When CsInSb2As2 (C2) is calculated with r²SCAN, the magnetic moment is 0.00 μB/atom.
We ran GGA-PBEsol on Zn4B6O13 (I-43m) and found that its D_calc is 4.27 g cm⁻³ and its E_compound − E_competing phases is -50 meV per atom.
We ran r2SCAN+rVV10 on CdAlSbSe (Pmn21) and found that its bulk modulus B is 53 GPa.
When Mg4Se3S (P-43m) is calculated with r²SCAN, the magnetic moment is 0.00 μB/atom.
We ran r2SCAN, static, by perturbation theory on TlNbI3Br3 (R3) and found that its maximum co-polarised NLO coefficient d in the static limit is 173.40 pm/V and its static Kurtz–Perry effective NLO coefficient dKP is 126.28 pm/V.
We ran HSE on GdLuO3 (Pba2) and found that its theoretical smallest valence-to-conduction band separation at the same k-point is 5.27 eV and its theoretical band gap with SOC is 5.16 eV.
When K6O (P-3m1) is calculated with r²SCAN, the D_calc is 1.22 g cm⁻³, the E_compound − E_competing phases is 103 meV per atom, the crystal binding energy relative to isolated atoms is 1.54 eV per atom and the electronic DOS g(EF) is 0.48 per eV per atom.
We ran r²SCAN on Li2Mg12ScAlO16 (R-3m) and found that its theoretical electronic band gap is 5.84 eV.
We ran r2SCAN+U on Mg2NiO3 (C2/m) and found that its bulk modulus B is 181 GPa.
We ran r²SCAN on Ir7Al (Fm-3m) and found that its bulk modulus B is 344 GPa.
We ran HSE on InCrS3 (R-3) and found that its theoretical electronic band gap is 2.18 eV.
We ran r2SCAN, of the electrons alone, at long wavelengths on Ba12Hf6Zr5TiO36 (C2/m) and found that its linear birefringence is 0.000.
When GdFe3O6 (P21/c) is calculated with HSE06, on the structure from r2SCAN, the HSE06 electronic dielectric constant is 5.26.
When La3Ga2Al3O12 (I41/acd) is calculated with r²SCAN, the magnetic moment is 0.00 μB/atom.
We ran r²SCAN on Fe2Al (I4/mmm) and found that its bulk modulus B is 149 GPa.
When HfH3 (P63/mmc) is calculated with r²SCAN, the V/N is 7.2 Å^3/atom.
We ran r²SCAN on ZnAl (I41md) and found that its bulk modulus B is 79 GPa.
We ran r2SCAN with spin-orbit coupling, by independent particles and with the shift to r2SCAN's gap, where absorption reaches 1 per μm on Ca3Mg2Cu2Sb4 (P-3m1) (gap: own, wavelength: 589, thickness: 500) (remark: by direct transitions alone, 1.09 eV above the indirect gap) and found that its E(α = 1 μm⁻¹) with SOC is 1.30 eV.
When MgVN2 (P2/c) is calculated with r²SCAN, the bulk modulus B is 194 GPa.
We ran GGA-PBEsol on Zr7MnCo12CuSn7 (F-43m) (remark: the magnetic order is undecided) and found that its magnetic moment is 0.14 μB/atom.
When InSe2 (C2/m) is calculated with r2SCAN+rVV10, the D_calc is 5.78 g cm⁻³, the E_compound − E_competing phases is 49 meV per atom and the crystal binding energy relative to isolated atoms is 3.20 eV per atom.
When V3W6Mo2(60-1) surface (C2/m) is calculated with r²SCAN, the E_vac − EF is 4.58 eV.
When InTeI (P3m1) is calculated with r2SCAN+rVV10 with independent particles and HSE06's gap, where absorption reaches 1 per μm, the photon energy at α = 1 × 10⁴ cm⁻¹ is 1.90 eV.
We ran r2SCAN+U on NpWO6 (Pc) and found that its theoretical smallest valence-to-conduction band separation at the same k-point is 1.64 eV.
We ran r²SCAN on ScAl5N5 (P3m1) and found that its width of the hyperbolic energy window is 0.00 eV, its CIE 1976 a,b chroma is 21, its L* is 59, its a* is 11, its b* component in CIE L*a*b* color space is 18 and its minimum plasma energy over polarizations is 0.00 eV.
When Zn2I3Br3 (C2) is calculated with r2SCANh (remark: without LO-TO splitting), the highest-frequency Γ mode without LO–TO splitting is 216 cm⁻¹.
When Gd3Au5O12 (C2/c) is calculated with r²SCAN, the ΔEf is -1.56 eV per atom.
We ran HSE06+D3 on PF3 (R3m) and found that its theoretical smallest valence-to-conduction band separation at the same k-point is 7.67 eV and its D_calc is 1.95 g cm⁻³.
We ran r²SCAN on LiSc2Cu (F-43m) and found that its ΔEf is 0.17 eV per atom.
We ran r2SCAN+rVV10 on CaGe4Se5(210) surface (P1) and found that its surface energy is 0.43 J/m2.
We ran r²SCAN on LiAl2Ti2NbO10 (Amm2) and found that its magnetic moment is 0.00 μB/atom.
We ran r²SCAN on the (20-3) surface of Mg4Ni6Ge2AsO16 (C2/m) and found that its surface energy is 1.15 J/m2.